First-principles data

ferroelectric orthorhombic (Pca2_1) Hf0.5Zr0.5O2 with 1.56% uncompensated oxygen vacancies (per O site), polar-phase (111) in-plane lattice, ε_∥ = -2%, this phase in its lowest-energy epitaxial orientation, single quasirandom Hf16Zr16O63 supercell by r²SCAN+rVV10 => mean Bader charge on Hf atoms 2.72 e, mean Bader charge on Zr atoms 2.61 e, mean Bader charge on O atoms -1.35 e
non-polar orthorhombic (Pbcn) HfO2 with C on 1.56% of the anion sites and compensating vacancies on 1.56% of the O sites, fully relaxed Hf32CO62 supercell by r²SCAN+rVV10 => mean Bader charge on Hf atoms 2.72 e, mean Bader charge on O atoms -1.37 e, mean Bader charge on C atoms -2.05 e
Pca21 Hf0.5Zr0.5O2 with S replacing 1.56% of the anions, σ = 0, single SQS configuration, Hf16Zr16O63S by r²SCAN+rVV10 => mean Bader charge on Hf atoms 2.72 e, mean Bader charge on Zr atoms 2.69 e, mean Bader charge on O atoms -1.35 e, mean Bader charge on S atoms -1.14 e
antipolar Pbca phase of Hf0.5Zr0.5O2, polar-phase (101) in-plane lattice, ε_∥ = 0%, this phase in its lowest-energy epitaxial orientation, single quasirandom Hf16Zr16O64 supercell by r²SCAN+rVV10 => mean Bader charge on Hf atoms 2.73 e, mean Bader charge on Zr atoms 2.69 e, mean Bader charge on O atoms -1.36 e
antipolar orthorhombic (Pbca) HfO2 with S on 6.25% of the anion sites, fully relaxed Hf32O60S4 supercell by r²SCAN+rVV10 => mean Bader charge on Hf atoms 2.70 e, mean Bader charge on O atoms -1.36 e, mean Bader charge on S atoms -1.16 e
monoclinic (P21/c) Hf0.5Zr0.5O2 with N on 3.12% of the anion sites and compensating vacancies on 1.56% of the O sites, clamped to the polar phase's (001) plane at -2% biaxial strain, in its own lowest orientation, one quasi-random Hf16Zr16O61N2 cell by r²SCAN+rVV10 => mean Bader charge on Hf atoms 2.69 e, mean Bader charge on Zr atoms 2.66 e, mean Bader charge on O atoms -1.35 e, mean Bader charge on N atoms -1.73 e